Simulation summary

crystal & case & functional & remark & result \\
\hline
Ru(0001) (clean surface) & reaction RuO4 → RuO3* + O* at a full inhibitor layer of 1-octanethiol (bound by OctSH → C8H17S* + ½ H2; 5.7 per nm²), less one molecule per cell,, 1.57 nm² cell, gas at 10 Pa & transition-state theory on rev-vdW-DF2//r2SCAN+rVV10 & not checked against measurements; from a constrained structure, not a true saddle; its electronic state is in doubt; the product can fall back, so it assumes a further step that takes 1 s; the reference layer relaxed to a lower form; with estimated vibrations & log10 of the net rate per site in s⁻¹, ignoring competing reactions (150 °C) 2.8; log10 of the net rate per site in s⁻¹, ignoring competing reactions (250 °C) 2.4; log10 of the net rate per site in s⁻¹, ignoring competing reactions (350 °C) 2.1 \\
OH-terminated amorphous SiO2 (4.1 OH nm⁻²) & reaction O-H* + MoCl5 → O-MoCl4* + HCl at a full inhibitor layer of benzoic acid (bound by PhCOOH + OH* → C7H5O2* + H2O; 3.4 per nm²), less one molecule per cell,, 1.45 nm² cell, gas at 10 Pa & transition-state theory on r2SCAN+rVV10 & not checked against measurements; one patch of a glass that a learned potential made; the slab has a lower form; with estimated vibrations & log10 of the net rate per site in s⁻¹, ignoring competing reactions (250 °C) -4.7; log10 of the net rate per site in s⁻¹, ignoring competing reactions (400 °C) -4.0; log10 of the net rate per site in s⁻¹, ignoring competing reactions (550 °C) -3.5 \\
amorphous Al2O3 with 7.2 F per nm² & reaction F* + HfCl4 → Cl* + HfFCl3 at a full inhibitor layer of (dimethylamino)trimethylsilane (bound by SiMe3(NMe2) → SiMe3(NMe2)*; 0.9 per nm²), 1.11 nm² cell, gas at 10 Pa & transition-state theory on r2SCAN+rVV10 & not checked against measurements; from a constrained structure, not a true saddle; one patch of a glass that a learned potential made; the slab has a lower form; with estimated vibrations & log10 of the net rate per site in s⁻¹, ignoring competing reactions (150 °C) 1.8; log10 of the net rate per site in s⁻¹, ignoring competing reactions (250 °C) 3.9; log10 of the net rate per site in s⁻¹, ignoring competing reactions (350 °C) 3.9 \\
clean TiN(100) & reaction [C7H8N]* + MoCl5 → Cl* + [C7H8N]MoCl4 at a full inhibitor layer of p-toluidine (bound by toluidine → C7H8N* + ½ H2; 5.6 per nm²), 1.78 nm² cell, gas at 10 Pa & transition-state theory on r2SCAN+rVV10 & not checked against measurements; from a constrained structure, not a true saddle; the adsorbed precursor is ionized, so this holds only at about one per cell; the final products' energy is unknown; with estimated vibrations & log10 of the net rate per site in s⁻¹, ignoring competing reactions (250 °C) -67.7; log10 of the net rate per site in s⁻¹, ignoring competing reactions (400 °C) -53.1; log10 of the net rate per site in s⁻¹, ignoring competing reactions (550 °C) -43.8 \\
amorphous WO3 with 4.1 OH per nm² (a model of tungsten's native oxide), carrying the product of O-H* + Ru(dmbd)(CO)3 → O-Ru(CO)3(dmbd·H)* & reaction Ru(CO)3(dmbd·H)* + H2 → RuH(CO)3* + dmbd·H2, 1.46 nm² cell, gas at 10 Pa & transition-state theory on HSE06-D3(BJ)//r2SCAN+rVV10 & not checked against measurements; a higher saddle may lie on the way; one patch of a glass that a learned potential made & log10 of the net rate per site in s⁻¹, ignoring competing reactions (150 °C) -6.1; log10 of the net rate per site in s⁻¹, ignoring competing reactions (250 °C) -4.2; log10 of the net rate per site in s⁻¹, ignoring competing reactions (350 °C) -2.9; log10 of the net rate per site in s⁻¹, ignoring competing reactions (450 °C) -1.9 \\
wurtzite CoO(0001) with 5.7 bridging OH per nm² (a model of cobalt's native oxide), carrying the product of O-H* + Mo(NMe2)4 → O-Mo(NMe2)3* + HNMe2 & reaction Mo(NMe2)3* + H2 → MoH(NMe2)2* + HNMe2, 1.40 nm² cell, gas at 10 Pa & transition-state theory on optB88-vdW//r2SCAN+rVV10 & not checked against measurements; a higher saddle may lie on the way; its electronic state is in doubt; the precursor's own reaction is doubtful; the reference surface relaxed to a lower form; this method nearly closes the oxide's gap & log10 of the net rate per site in s⁻¹, ignoring competing reactions (150 °C) -3.8; log10 of the net rate per site in s⁻¹, ignoring competing reactions (250 °C) -2.5; log10 of the net rate per site in s⁻¹, ignoring competing reactions (350 °C) -1.6; log10 of the net rate per site in s⁻¹, ignoring competing reactions (450 °C) -1.0 \\
β-Si3N4(0001) with 6.0 OH and 6.0 NH per nm², carrying the product of O-H* + Mo(MeCp)(CO)2(NO) → O-Mo(CO)2(NO)* + MeCpH & reaction Mo(CO)2(NO)* + H2 → Mo(CO)(NO)(H2)* + CO, 1.50 nm² cell, gas at 10 Pa & transition-state theory on r2SCAN+rVV10 & not checked against measurements; a higher saddle may lie on the way; the precursor's own reaction is doubtful; the saddle may be that of another motion; the slab has a lower form & log10 of the net rate per site in s⁻¹, ignoring competing reactions (150 °C) -10.1; log10 of the net rate per site in s⁻¹, ignoring competing reactions (250 °C) -7.4; log10 of the net rate per site in s⁻¹, ignoring competing reactions (350 °C) -5.6; log10 of the net rate per site in s⁻¹, ignoring competing reactions (450 °C) -4.2 \\
bare Cu(110) & reaction Ru(tmm)(CO)3 → Ru(tmm)(CO)2* + CO* (Ru(tmm)(CO)3 = tricarbonyl(trimethylenemethane)ruthenium), 1.08 nm² cell, gas at 10 Pa & transition-state theory on optB88-vdW//r2SCAN+rVV10 & r2SCAN+rVV10 missed its lab check on sticking probabilities; a higher saddle may lie on the way; the adsorbed molecule has a nearly broken bond; the product can fall back, so it assumes a further step that takes 1 s; with estimated vibrations & log10 of the net rate per site in s⁻¹, ignoring competing reactions (150 °C) -7.1; log10 of the net rate per site in s⁻¹, ignoring competing reactions (250 °C) -5.5; log10 of the net rate per site in s⁻¹, ignoring competing reactions (350 °C) -4.5; log10 of the net rate per site in s⁻¹, ignoring competing reactions (450 °C) -4.1 \\
disordered RuO2 layer on Ru(0001), with 3.8 OH per nm² (a model of ruthenium's native oxide) & reaction O-H* + Hf(NMe2)4 → O-Hf(NMe2)3* + HNMe2 (Hf(NMe2)4 = tetrakis(dimethylamido)hafnium) at a full inhibitor layer of butanethiol (bound by BuSH + OH* → C4H9S* + H2O; 3.8 per nm²), less one molecule per cell,, 1.57 nm² cell, gas at 10 Pa & transition-state theory on optB88-vdW//r2SCAN+rVV10 & not checked against measurements; an unconfirmed saddle; its electronic state is in doubt; one patch of a glass that a learned potential made; the reference layer relaxed to a lower form; the separated products may be too high; with estimated vibrations & log10 of the net rate per site in s⁻¹, ignoring competing reactions (150 °C) -5.9; log10 of the net rate per site in s⁻¹, ignoring competing reactions (250 °C) -5.1; log10 of the net rate per site in s⁻¹, ignoring competing reactions (350 °C) -5.1 \\
W(110) (clean surface) & reaction HfI4 → HfI3* + I* at a full inhibitor layer of butanethiol (bound by BuSH → C4H9S* + ½ H2; 6.1 per nm²), less one molecule per cell,, 1.48 nm² cell, gas at 10 Pa & transition-state theory on rev-vdW-DF2//r2SCAN+rVV10 & not checked against measurements; from a constrained structure, not a true saddle; the inhibitors move aside, over an unknown barrier; the product can fall back, so it assumes a further step that takes 1 s; the reference layer relaxed to a lower form; the top may be a constrained point on the way into the layer; with estimated vibrations & log10 of the net rate per site in s⁻¹, ignoring competing reactions (150 °C) -22.9; log10 of the net rate per site in s⁻¹, ignoring competing reactions (250 °C) -19.9; log10 of the net rate per site in s⁻¹, ignoring competing reactions (350 °C) -18.9 \\
Co(0001) (clean surface) & reaction CoCp2 → Co(C5H5)* + C5H5* (CoCp2 = bis(cyclopentadienyl)cobalt) at a full inhibitor layer of butanethiol (bound by BuSH → C4H9S* + ½ H2; 6.1 per nm²), less one molecule per cell,, 1.47 nm² cell, gas at 10 Pa & transition-state theory on rev-vdW-DF2//r2SCAN+rVV10 & not checked against measurements; a surface atom is drawn up, over an unknown barrier; from a constrained structure, not a true saddle; its electronic state is in doubt; the final products' energy is unknown; the inhibitors move aside, over an unknown barrier; with estimated vibrations & log10 of the net rate per site in s⁻¹, ignoring competing reactions (150 °C) -51.0; log10 of the net rate per site in s⁻¹, ignoring competing reactions (250 °C) -41.5; log10 of the net rate per site in s⁻¹, ignoring competing reactions (350 °C) -35.0 \\
amorphous MoO3 with an OH density of 4.1 nm⁻², as a model of native Mo oxide & reaction Ru(EtCp)2 → C14H17Ru* + H* (by C-H scission; Ru(EtCp)2 = bis(ethylcyclopentadienyl)ruthenium) at a full inhibitor layer of ethanol (bound by EtOH + OH* → C2H5O* + H2O; 3.4 per nm²), less one molecule per cell,, 1.46 nm² cell, gas at 10 Pa & transition-state theory on HSE06-D3(BJ)//r2SCAN+rVV10 & not checked against measurements; from a constrained structure, not a true saddle; its electronic state is in doubt; one patch of a glass that a learned potential made; the adsorbed precursor is ionized, so this holds only at about one per cell; the product can fall back, so it assumes a further step that takes 1 s; with estimated vibrations & log10 of the net rate per site in s⁻¹, ignoring competing reactions (150 °C) -3.5; log10 of the net rate per site in s⁻¹, ignoring competing reactions (250 °C) -2.8; log10 of the net rate per site in s⁻¹, ignoring competing reactions (350 °C) -3.0 \\